{"formula": "monoclinic Bi6Y5La", "sg": "No. 12", "case": "(0 1 0) slab, 20.0 Å slab", "xc": "r2SCAN+SOC", "work function [eV]": 3.73}
{"formula": "CuIr2Nb", "case": "(100)-cut slab, ~8 Å thick ({110} of the parent tetragonal lattice), outermost Cu replaced by Ag", "xc": "GGA-PBEsol", "work function [eV]": 4.73}
{"formula": "tetragonal PdTa", "sg": "No. 129", "case": "(1 0 0) slab, 4.9 Å slab", "xc": "GGA-PBEsol", "work function [eV]": 4.27}
{"formula": "orthorhombic In6Ti5Hf", "sg": "No. 71", "case": "(0 0 1) slab, 12.6 Å slab", "xc": "r²SCAN", "work function [eV]": 4.16}
{"formula": "tetragonal AuNb8", "sg": "No. 139", "case": "(1 0 0) slab, 9.7 Å slab", "xc": "GGA-PBEsol", "work function [eV]": 3.91}
{"formula": "hcp Sn", "sg": "P63/mmc", "case": "(11-20) surface, 10.1 Å film", "xc": "vdW-DF2", "work function [eV]": 4.28, "experimental value": "Sn (phase not stated): work function 4.42 eV (polycrystal, less well substantiated, contact potential difference)"}
{"formula": "orthorhombic In4Au3Sb2", "sg": "No. 71", "case": "(0 1 0) slab, 7.0 Å slab", "xc": "r2SCAN+SOC", "remark": "doubtful: the cell's symmetry or starting geometry may have kept it from a lower structure", "work function [eV]": 4.33}
{"formula": "hexagonal Au2Nb", "sg": "No. 191", "case": "(11-20) slab, 4.6 Å slab", "xc": "HLE17", "remark": "doubtful: the run may have ended in a false, metastable or unconverged electronic or spin state", "work function [eV]": 5.50}
{"formula": "ordered Mg2In2.5Ga0.5", "case": "(001)-cut slab, thickness: approx. 14 Å, indexing: ordered cell, substitution: Hg for outermost In", "xc": "HISS", "work function [eV]": 3.94}
{"formula": "hexagonal Ti3Hf3Ge2Si", "sg": "No. 189", "case": "(10-10) slab, 18.1 Å slab", "xc": "GGA-PBEsol", "work function [eV]": 3.84}
{"formula": "monoclinic InPtF6", "sg": "No. 12", "case": "2D form, 2 monolayers", "xc": "r2SCAN+D3(BJ)", "work function [eV]": 6.40}
{"formula": "Ta2Te3", "case": "S substituting for Te (site 2 of 3) in a sheet, 1 in 18", "xc": "HSE", "remark": "doubtful", "work function [eV]": 4.99}